First-principles data

SiH3CH3* on Ni–Si-terminated NiSi(111) with 1.9 preadsorbed Cp groups per nm², in-plane cell area 1.54 nm²
functional: rev-vdW-DF2
remark: an adsorbed state may be short-lived
C-H bond length within the adsorbate: 1.10 Å
C-Si bond length within the adsorbate: 1.88 Å
longest Si-H bond length within the adsorbate: 1.50 Å

titanium diboride (P6/mmm), AlB2-type crystal, [2-1-10] tensile test, cell otherwise free to relax
functional: r2SCAN meta-GGA
volume change (at 15% tensile strain): 11.7 %
volume change (at 17.5% tensile strain): 13.7 %

zinc telluride (F-43m), antimony atom occupying a zinc lattice site (Sb(Zn)), spin-polarized, total moment 1 μB at charge state +2 and 0 μB at charge state +1
functional: HISS
mass-weighted displacement ΔQ between the charge states (+2/+1): 2.46 amu^½ Å
largest displacement of an atom between the charge states (+2/+1): 0.09 Å

single Fe atom adsorbed on clean AlN(10-10)
functional: DFT (PBEsol)
remark: the same calculation in r2SCAN+rVV10 missed its lab check on metal adatoms
adsorption energy from the free atom (negative if bound): -2.959 eV